Relaxed structures from a DFT study of the gas-phase ligand exchange Rh(Me-amd)(CO)2 + GeH4 → RhH(CO)2 + GeH3N(C(CH3)(NCH3))(CH3); Me-amd: N,N'-dimethylacetamidinate

They can include metastable forms and fragments. Learned potentials proposed many of the starting structures.

A free molecule (4 C, 1 Ge, 12 H and 2 N atoms, singlet), relaxed in ωB97X-D3(BJ):
19
pbc="F F F"
C -0.048 -2.461 -0.928
H 0.255 -3.045 -0.04
H 0.474 -2.893 -1.795
H -1.13 -2.621 -1.085
N 0.301 -1.059 -0.822
C -0.178 -0.32 0.108
C -1.128 -0.746 1.202
H -1.374 -1.811 1.127
H -2.062 -0.167 1.148
H -0.685 -0.56 2.193
N 0.226 0.995 0.089
C -0.21 1.964 1.074
H 0.24 2.939 0.839
H 0.103 1.696 2.099
H -1.306 2.099 1.076
Ge 1.397 1.362 -1.315
H 1.678 2.87 -1.097
H 0.734 1.172 -2.682
H 2.713 0.587 -1.191

The products' complex (6 C, 1 Ge, 13 H, 2 N, 2 O and 1 Rh atoms, singlet), relaxed in ωB97X-D3(BJ):
25
pbc="F F F"
Rh 0.936 -0.768 -1.82
C 2.148 -1.083 0.953
H 1.844 -1.866 1.667
H 2.801 -1.538 0.2
H 2.737 -0.321 1.493
N 0.998 -0.491 0.273
C 0.042 0.036 0.965
C 0.031 -0.03 2.476
H 1.042 0.14 2.868
H -0.288 -1.03 2.812
H -0.638 0.715 2.919
N -0.993 0.663 0.331
C -2.245 0.914 1.038
H -2.539 0.048 1.649
H -2.208 1.812 1.68
H -3.045 1.069 0.299
C 1.194 -0.878 -3.644
O 1.377 -0.917 -4.773
C -0.729 -1.745 -1.738
O -1.704 -2.339 -1.709
Ge -0.769 1.656 -1.256
H -1.543 1.036 -2.42
H 2.376 -0.019 -1.906
H 0.698 1.983 -1.498
H -1.524 2.952 -0.857
